Simulation summary

1. Mo(CH₂CHCHCH₂)₂* + O* -> Mo(CH₂CHCHCH₂)* + CH₂CHCH(CH₂)O* on Mo (110): optB88-vdW//rev-vdW-DF2 (remark: this method puts whole depositions too far uphill) reaction energy (each species adsorbed separately) 1.80 eV
2. reaction ZrCp2* → Zr(cyclo[CCHCHCHCH])(Cp)* + H* on Si-terminated ZrSi2(021) (axes c < a < b): optB88-vdW//rev-vdW-DF2 (remark: this method puts whole depositions too far uphill) reaction energy (each species adsorbed separately) -1.15 eV
3. otherwise H-terminated Si(001)-(2×1) with rebonded SB steps, reaction BH3(g) → BH2* + H* (dissociative adsorption; BH2 goes to the Ge atom and H to the Si atom) at two neighbouring rebonded atoms at a step's foot (bare Si and bare Ge), lateral cell area of 4.73 nm²: r2SCAN+rVV10 (remark: not checked against measurements) reaction energy (from the separated reactants to the product) -2.22 eV
4. splitting of surface-bound Mo(NH₃)F₂ into surface-bound Mo(NH₂)F₂ and one hydrogen adatom on the (001) face of beta-Mo₂N terminated by molybdenum and nitrogen: r2SCAN+rVV10//rev-vdW-DF2 (remark: this method puts whole depositions too far uphill) reaction energy (each species adsorbed separately) -0.57 eV
5. reaction Ru(cyclo[CCHCHCHCHCH])(chd)* → Ru(chd)* + cyclo[CCHCHCHCHCH]* on Ru/Si-terminated CsCl-type RuSi(110), chd: 1,3-cyclohexadiene: rev-vdW-DF2 (remark: this method puts whole depositions too far uphill) reaction energy (each species adsorbed separately) 0.22 eV
6. the reaction SiI(CH3)3* → SiI(CH3)2* + CH3* on Cu(111): rev-vdW-DF2 (remark: not checked against measurements; an adsorbate has partly split) reaction energy (each species adsorbed separately) 0.25 eV
7. H-terminated Ge(001)-(2×1) under −1.5% in-plane strain, reaction H* + H* → H2(g) (recombinative desorption) at the two atoms of one dimer (Ge-H and Ge-H), lateral cell area of 2.48 nm²: r2SCAN+rVV10 (remark: not checked against measurements) reaction energy (to the separated products) 1.40 eV, reaction energy (to the adsorbed products, before desorption) 1.35 eV, desorption energy of the gaseous product 0.06 eV
8. CH₃CH(CH₂)CH₃ detachment step on Al–Co-terminated CoAl(110) (AlCp(CH₃CH(CH₂)CH₃)2* → AlCp(CH₃CH(CH₂)CH₃)* + CH₃CH(CH₂)CH₃*): r2SCAN+rVV10//rev-vdW-DF2 (remark: this method puts whole depositions too far uphill; the program warned about an electronic state; the slab's lower magnetic state isn't used) reaction energy (each species adsorbed separately) -0.65 eV
9. H-terminated Si(110) (one H per top-layer Si atom), reaction AsH3 → AsH2* + H* (opening one of the surface's Si-Si bonds), slab cell with a surface area of 1.25 nm²: r2SCAN+rVV10 (remark: not checked against measurements) reaction energy (from the separated reactants to the adsorbed products) 0.12 eV
10. step from cyclo[CCH(O)CH₂CH₂CCHCH₂CH]* and O* (initial state) to cyclo[CCH(O)CH₂CH₂CCHCHCH]* and OH* (final state) on the Rh(211) facet: r2SCAN+rVV10//rev-vdW-DF2 (remark: not checked against measurements; the slab's lower magnetic state isn't used) reaction energy (each species adsorbed separately) -0.87 eV
11. H-covered 4H-SiC(11-20), reaction H* + H* → H2(g) (recombinative desorption) at two bonded surface atoms (Si-H and C-H), lateral cell area of 1.07 nm²: ωB97M-V//r2SCAN+rVV10 (remark: not checked against measurements) reaction energy (to the separated products) 3.17 eV, reaction energy (to the adsorbed products, before desorption) 3.05 eV, desorption energy of the gaseous product 0.12 eV
12. the reaction SiHN(CH3)2* → SiN(CH3)2* + H* on Si-terminated NbSi2(10-12): r2SCAN+rVV10//rev-vdW-DF2 (remark: not checked against measurements) reaction energy (each species adsorbed separately) -0.30 eV
13. Ru–TMM bond scission on Ru(0001) (Ru(TMM)(CO)₃* → Ru(CO)₃* + TMM*), tmm: trimethylenemethane: r2SCAN+rVV10//rev-vdW-DF2 (remark: this method puts whole depositions too far uphill) reaction energy (each species adsorbed separately) -1.18 eV
14. cyclo[CCCCHCHCH](ads) → CCHCHCHCC(ads) on Ir(111): optB88-vdW//rev-vdW-DF2 (remark: not checked against measurements) reaction energy (each species adsorbed separately) -0.70 eV
15. amorphous SiO2 with 4.1 OH per nm², carrying the product of O-H* + Ru(C6H6)(chd) → O-Ru(C6H6)(chd·H)*, reaction Ru(C6H6)(chd·H)* + H2 → RuH(C6H6)(chd·H)* + H* (with that H on an atom that held the fragment, and then RuC12H16 leaves to the gas), slab cell with a surface area of 1.45 nm²: r2SCAN+rVV10 (remark: not checked against measurements; one patch of a glass that a learned potential made; the precursor's own reaction is doubtful; the reference surface relaxed to a lower form; the slab has a lower form) reaction energy (from the separated reactants to the adsorbed products) -0.10 eV, reaction energy (from the separated reactants to the separated products) 1.13 eV, desorption energy of the gaseous product 1.23 eV
16. elementary step CH₃CH* + * → CH₃C* + H* on C54-TiSi₂(111) with Si termination: rev-vdW-DF2 (remark: not checked against measurements) reaction energy (each species adsorbed separately) 0.12 eV
17. the reaction CH3C(CH3)NH* → CH3C(CH3)N* + H* on Co/Si-terminated CoSi(100): RPBE//rev-vdW-DF2 (remark: not checked against measurements) reaction energy (each species adsorbed separately) -0.08 eV
18. amorphous TiO₂ with 4.1 OH/nm², reaction [C5H7O2]* + HfCl4 → Cl* + [C5H7O2]HfCl3* at a full inhibitor layer of acetylacetone (enol) (bound by Hacac + OH* → C5H7O2* + H2O; 2.0 per nm²), slab cell with a surface area of 1.46 nm²: r2SCAN+rVV10 (remark: not checked against measurements; one patch of a glass that a learned potential made) reaction energy (from the separated reactants to the adsorbed products) -1.07 eV
19. amorphous-phase Al₂O₃, reaction Al-O + H2S → Al-SH + H-O of one molecule with one Al-O bond, lowest value found among bonds of this type: rev-vdW-DF2 on r2SCAN+rVV10 geometries (remark: the same calculation in r2SCAN+rVV10 missed its lab check on reaction energies; a learned potential made the glass; the search is unsure in glasses with a metal; the attacked bond doesn't fully break) reaction energy (from the free gas and the empty glass, negative if favourable) 0.32 eV
20. reaction CH₂NH(a) → CHNH(a) + H(a) on δ-Ni₂Si(100), Ni termination, b < a < c axis convention: r2SCAN+rVV10//rev-vdW-DF2 (remark: not checked against measurements) reaction energy (each species adsorbed separately) 0.10 eV
21. methylated silica glass (SiCOH) with three Si atoms for every two methyl groups (simulation cell Si₂₇C₁₈O₄₅H₅₄), reaction Si-CH3 + HBr → Si-Br + CH4 of one molecule with one Si-CH3 bond, attack on Si bonded to 3 O and 1 C, cleaving one 1.85 Å bond to C that carries 3 H and 1 Si, at 111°, 111° and 111° to that bond, site chosen for low product energy: r2SCAN+rVV10 (remark: this method missed its lab check on reaction energies; the glass is a bond-switching model) reaction energy (from the free gas and the empty glass, with the by-product removed to the gas, negative if favourable) -1.10 eV
22. reaction TaCl₅* + SiH₃* → TaCl₄* + SiH₃Cl* on the Si-terminated TaSi₂(10-12) surface: RPBE//rev-vdW-DF2 (remark: this method puts whole depositions too far uphill) reaction energy (each species adsorbed separately) -0.02 eV
23. transfer of N(CH₃)₂ from adsorbed Mo(N(CH₃)₂) onto the Si-terminated Mo₃Si(110) surface leaving Mo as an adatom: rev-vdW-DF2 (remark: this method puts whole depositions too far uphill) reaction energy (each species adsorbed separately) 0.46 eV
24. AlHI₂* → AlI₂* + H* on Al/Rh-terminated RhAl(110): r2SCAN+rVV10//rev-vdW-DF2 (remark: this method puts whole depositions too far uphill; a bond is so stretched that an adsorbate may be little more than its pieces; a pose with a barely broken bond is lower) reaction energy (each species adsorbed separately) -0.01 eV
25. Re(0001) whose terrace holds 3.8 Cl atoms per nm², etch step *ReCl + *Cl → ReCl2(g) (the Re is an adatom, and takes Cl from the terrace), A = 1.05 nm² per surface cell: RPBE//r2SCAN+rVV10 (remark: not checked against measurements) reaction energy (to the adsorbed products, before desorption) 0.12 eV, reaction energy (to the adsorbed product in its lowest form found) 0.03 eV
26. EtCp* + O* → cyclo[C(CHCH₃)CHCHCHCH]* + OH* on Ni(111): r2SCAN+rVV10//rev-vdW-DF2 (remark: not checked against measurements) reaction energy (each species adsorbed separately) -0.24 eV
27. amorphous Si3N4 with 4.3 NH2 and 4.3 NH per nm², reaction N-H* + MoO2Cl2 → N-MoO2Cl* + HCl at a full inhibitor layer of hexafluoroacetylacetone (enol) (bound by Hhfac + NH2* → C5HO2F6* + NH3; 1.7 per nm²), less one molecule per cell,, 1.16 nm² cell: optB88-vdW//r2SCAN+rVV10 (remark: not checked against measurements; its edge-sharing tetrahedra may be unusually reactive; one patch of a glass that a learned potential made; the slab has a lower form) reaction energy (from the separated reactants to the separated products) -0.24 eV
28. the reaction N2H4* → 2 NH2* on W(110): rev-vdW-DF2 (remark: not checked against measurements) reaction energy (each species adsorbed separately) -2.76 eV
29. MoSi₂(10-11) surface reaction CH₄* → CH₃* + H* (hexagonal crystal structure, Si-terminated slab): rev-vdW-DF2 (remark: not checked against measurements) reaction energy (each species adsorbed separately) -0.31 eV
30. reaction dmap* → CH3N(CH3)CH2C(CH3)O* + H* on Ni/Si-terminated NiSi(010) (axes b < a < c), dmap: 1-dimethylamino-2-propoxide: optB88-vdW//rev-vdW-DF2 (remark: not checked against measurements) reaction energy (each species adsorbed separately) -0.26 eV
31. bond scission of adsorbed CH₃CHCHC that gives CH₃CCHC* and H* on cobalt (0001): r2SCAN+rVV10//rev-vdW-DF2 (remark: not checked against measurements) reaction energy (each species adsorbed separately) 0.05 eV
32. *Al(CH₃CH(CH₂)CH₃)3I + *TaI₄ → *Al(CH₃CH(CH₂)CH₃)2I + *Ta(CH₃CH(CH₂)CH₃)I4 over Al₃Ta(110) (Al-terminated): r2SCAN+rVV10//rev-vdW-DF2 (remark: this method puts whole depositions too far uphill) reaction energy (each species adsorbed separately) 0.60 eV